DFT results

1. (11-20)-oriented Tl2VCS surface [P-6m2], 6.9 Å thick film: PBE (remark: doubtful) density of states N(E) averaged over approximately EF ± 0.2 eV 0.466 states/eV per atom, spin polarization near the Fermi level 57.66 %